| Crystal | Space group | System | lab value | Functional | Remark | Result |
|---|---|---|---|---|---|---|
| TiCr2NbO8 | C222 | at 6 GPa | - | v2-sregTM | - | near-Fermi-level density of states (DOS, window half-width ≈ 0.4 eV) 0.198 states/eV per atom; spin polarization P close to the Fermi level 99.80 %; largest local magnetic moment (spin contribution) 2.367 μB |
| Co$_2$Cu$_5$Ni$_5$ | C2/m | (001) biaxial strain, ε = +0.75% | - | DFT (PBEsol) | doubtful: the average over energy may be far from the value at the Fermi level itself, and can even change the other way | near-Fermi-level density of states (DOS, window half-width ≈ 0.4 eV) 1.101 states/eV per atom |
| Sc4IrCu3 | I4/mmm | I4/mmm order with 50% unlike pairs | - | DFT (r2SCAN) | - | near-Fermi-level density of states (DOS, window half-width ≈ 0.4 eV) 0.651 states/eV per atom; energy relative to the P4/mmm ordering -17.59 meV per atom |
| ordered Si$_{1.5}$Ge$_{0.5}$C | C222 | at 3 GPa | - | DFT (LDA) | - | near-Fermi-level density of states (DOS, window half-width ≈ 0.4 eV) 0.107 states/eV per atom |
| IrRhZnAl | P4$_2$22 | - | - | AM05 | doubtful | near-Fermi-level density of states (DOS, window half-width ≈ 0.4 eV) 0.339 states/eV per atom |
| SnSi6CGe6 | R3m | - | - | DFT (PBEsol) | - | near-Fermi-level density of states (DOS, window half-width ≈ 0.4 eV) 0.112 states/eV per atom |
| Tl$_2$BiO$_5$ | C2/c | uniaxially strained by -1.5% along [100] | - | DFT (PBEsol) | - | near-Fermi-level density of states (DOS, window half-width ≈ 0.4 eV) 0.209 states/eV per atom; E$_{strained}$ − E$_{unstrained}$ 0.561 meV per atom; uniaxial stress (tension positive) -0.649 GPa |
| PbCoS$_2$ | P4/nmm | collinear AFM, moments changing sign from one (100) plane to the next | - | AM05 | - | near-Fermi-level density of states (DOS, window half-width ≈ 0.4 eV) 0.590 states/eV per atom |
| BaIrAlO$_6$ | P312 | - | - | vdW-DF | - | near-Fermi-level density of states (DOS, window half-width ≈ 0.4 eV) 0.611 states/eV per atom |
| ZrIrAs | P4/nmm | - | - | DFT (r2SCAN) | - | near-Fermi-level density of states (DOS, window half-width ≈ 0.4 eV) 0.560 states/eV per atom; energy relative to the F$\bar{4}$3m ordering 473.6 meV per atom |
| Sr$_2$Bi$_2$S$_7$ | Imma | at 4 GPa | - | HLE17 | doubtful | near-Fermi-level density of states (DOS, window half-width ≈ 0.4 eV) 0.285 states/eV per atom |
| L10 RhMn | P4/mmm | on the lattice of PtMn | unstrained RhMn (tetragonal CuAu (L1_0) type, P4/mmm): ordered moment 2.3 μB (for Mn, 77 K, neutron diffraction) | WC | - | near-Fermi-level density of states (DOS, window half-width ≈ 0.4 eV) 1.345 states/eV per atom; largest local magnetic moment (spin contribution) 3.018 μB |
| Cr13CoIr2 | P4/mmm | on the lattice of Fe13CoIr2 | - | vdW-DF2 | doubtful | near-Fermi-level density of states (DOS, window half-width ≈ 0.4 eV) 1.083 states/eV per atom; spin polarization P close to the Fermi level 11.80 %; largest local magnetic moment (spin contribution) 1.278 μB |
| Ti$_3$NbMn$_4$ | Fmmm | - | - | hybrid DFT (HSE06) | - | near-Fermi-level density of states (DOS, window half-width ≈ 0.4 eV) 0.866 states/eV per atom |
| Fe$_3$Pt$_{12}$Al | P4/mmm | (001) biaxial strain, ε = +2.25% | - | HISS | - | near-Fermi-level density of states (DOS, window half-width ≈ 0.4 eV) 0.303 states/eV per atom; spin polarization P close to the Fermi level -18.54 %; largest local magnetic moment (spin contribution) 4.003 μB |
| Co$_2$PdSe$_4$ | P1 | ordered Cm structure | - | DFT (PBEsol) | - | near-Fermi-level density of states (DOS, window half-width ≈ 0.4 eV) 0.744 states/eV per atom; energy relative to the C2/m ordering 35.80 meV per atom |
| SnIn$_2$Se$_4$ | R3m | R3m atomic arrangement with 30% mixed pairs | - | r2SCAN+rVV10 | - | near-Fermi-level density of states (DOS, window half-width ≈ 0.4 eV) 0.159 states/eV per atom; energy relative to the R$\bar{3}$m ordering with 40% unlike pairs -0.102 meV per atom |
| Fe$_2$PdNi$_5$ | Pbam | (001) biaxial strain, ε = +0.5% | - | N12 | - | near-Fermi-level density of states (DOS, window half-width ≈ 0.4 eV) 0.987 states/eV per atom; spin polarization P close to the Fermi level -67.63 %; largest local magnetic moment (spin contribution) 2.819 μB |
| Au$_{12}$Zn$_3$Sn | P4/mmm | - | - | DFT (LDA) | - | near-Fermi-level density of states (DOS, window half-width ≈ 0.4 eV) 0.337 states/eV per atom |
| Co$_2$CuPtNi$_2$Si$_6$ | Pm | - | - | DFT (PBEsol) | - | near-Fermi-level density of states (DOS, window half-width ≈ 0.4 eV) 0.462 states/eV per atom |
| Rb$_2$MnFeC$_6$N$_6$ | Fm$\bar{3}$m | - | - | AM05 | - | near-Fermi-level density of states (DOS, window half-width ≈ 0.4 eV) 0.269 states/eV per atom; spin polarization P close to the Fermi level -88.72 %; largest local magnetic moment (spin contribution) 0.871 μB |
| Ru$_2$NiCuAl$_2$ | P4mm | at 10 GPa | - | LAK | - | near-Fermi-level density of states (DOS, window half-width ≈ 0.4 eV) 0.770 states/eV per atom |
| Ti$_3$VAl$_2$N$_2$ | P$\bar{3}$m1 | P$\bar{3}$m1 atomic arrangement with 0% mixed pairs | - | TASK | - | near-Fermi-level density of states (DOS, window half-width ≈ 0.4 eV) 0.424 states/eV per atom |
| Hf$_3$Sc$_3$Ru$_4$Ir$_2$ | P4/mmm | - | - | DFT (r2SCAN) | - | near-Fermi-level density of states (DOS, window half-width ≈ 0.4 eV) 0.264 states/eV per atom |